β-beryllium nitride by DFT (r2SCAN) => formation energy from the elements -1.19 eV/atom; vs measured: formation enthalpy = -136.5 kcal/mol (β, hexagonal, 298 K)
Sc2Ni3P4 (space group P-4m2, tetragonal) by DFT (r2SCAN) => formation energy from the elements -1.04 eV/atom
dugganite-type Pb3Zn3V2TeO14 by DFT (r2SCAN) => formation energy from the elements -1.83 eV/atom
half-Heusler MgNiBi (space group F-43m) by DFT (r2SCAN) => formation energy from the elements -0.21 eV/atom
Y3CuGeSe7 (space group P63, hexagonal) by DFT (r2SCAN) => formation energy from the elements -1.48 eV/atom
Hf3Co8Ga (space group R3m, rhombohedral) by DFT (r2SCAN) => formation energy from the elements -0.26 eV/atom
CsSbO2 (space group C2/c, monoclinic) by DFT (r2SCAN) => formation energy from the elements -1.63 eV/atom
Sr2Al3Si (space group Pmm2, orthorhombic) by DFT (r2SCAN) => formation energy from the elements -0.38 eV/atom
Bi3SeS2 (space group P-3m1, trigonal) by rev-vdW-DF2 => formation energy from the elements -0.31 eV/atom
La3RuIn (space group P63/mmc, hexagonal) by DFT (r2SCAN) => formation energy from the elements -0.50 eV/atom
Rh2CoSn (space group I4/mmm, tetragonal) by DFT (r2SCAN) => formation energy from the elements -0.27 eV/atom
high-temperature monoclinic bismuth phosphate by DFT (r2SCAN) => formation energy from the elements -2.09 eV/atom; vs measured: BiPO4 (monoclinic, P21/c): formation enthalpy = -1173 kJ/mol
Cu2CrTe3 (space group C2/m, monoclinic) by DFT (r2SCAN) => formation energy from the elements -0.23 eV/atom
Fe3GaAl2 (space group P4/mmm) by DFT (r2SCAN) => formation energy from the elements -0.20 eV/atom
Sr3Al2O6 (space group Pa-3) by r2SCAN+rVV10 => formation energy from the elements -3.27 eV/atom; vs measured: formation enthalpy = -3544.7 kJ/mol (298 K)
Hf3Cu4Si2 (space group P-62m, hexagonal) by DFT (r2SCAN) => formation energy from the elements -0.53 eV/atom